formula & symmetry & case & functional & remark & result \\
\hline
Nb2Pt2S4Te3Se & P1 & - & r2SCAN+D3(BJ) & - & enthalpy of formation -0.6 eV per atom \\
NaHF2 (sodium bifluoride) & Pnnm & - & GW (G0W0 from r2SCAN) & - & theoretical band-gap energy 11.8 eV \\
Au5GaSn4 & P1 & - & r²SCAN & - & lattice constant a 5.567 Å; unit-cell edge length b 6.410 Å; cell length c 6.849 Å \\
Zn4SSe2Te & Amm2 & - & r²SCAN & - & lattice constant a 4.042 Å; unit-cell edge length b 8.087 Å; cell length c 11.42 Å \\
Au14CuIn & Amm2 & neutral Au vacancy (site 1 of 7), 32-atom simulation cell & PBEsol & - & density of states within about 0.4 eV of the Fermi energy 0.298 states/eV per atom \\
Nb5S2 & P-1 & neutral C interstitial, 28-atom cell & GFN1-xTB (tight binding) & doubtful: it relaxed to a cell whose proportions differ from the given one's by over 8% & density of states within about 0.4 eV of the Fermi energy 2.052 states/eV per atom \\
Sc5PdNi4(110) surface & P4/mmm & 4.5 Å thick & r2SCAN+rVV10 & doubtful: it includes the strain energy of another functional's geometry & surface energy per unit area 1.5 J m⁻² \\
Nb2Ti3C5(100) surface & C2/m & 8.9 Å thick & PBEsol & - & surface energy per unit area 4.0 J m⁻² \\
Nb4AgAu11 & Cm & far pair & r²SCAN & - & density of states within about 0.4 eV of the Fermi energy 0.521 states/eV per atom; E(pair) − E(isolated defects) -0.421 eV \\
ordered Hf0.25Zr0.75Se2 & R-3m & neutral Zr interstitial, 24-atom host supercell, chemical potentials taken from the elemental phases & HSE06+D3(BJ) & doubtful: it includes the strain energy of another functional's geometry & E_form -1.7 eV \\
MgPdAuZn(110) surface & F-43m & 6.6 Å thick & PBEsol & - & density of states within about 0.2 eV of the Fermi energy 0.389 states/eV per atom \\
Ru2PtAl3(101) surface & P4/mmm & 5.7 Å thick & PBEsol & - & work function φ 4.1 eV \\
Ba2Pd6GaAs & R-3m & neutral Pd vacancy, 30-atom simulation cell & r²SCAN & doubtful: the average over energy may be far from the value at the Fermi level itself, and can even change the other way & density of states within about 0.4 eV of the Fermi energy 0.312 states/eV per atom \\
η2-AlCu & - & Bi replacing Al (next to 5 Al and 6 Cu), 1-in-15 replacement & PBEsol & - & density of states within about 0.4 eV of the Fermi energy 0.248 states/eV per atom \\
ScBiSe & P4/nmm & - & PBEsol & - & theoretical band-gap energy 0.0 eV \\
Y2ScHf3Ir6 & Immm & - & HSE06 & - & theoretical band-gap energy 0.0 eV \\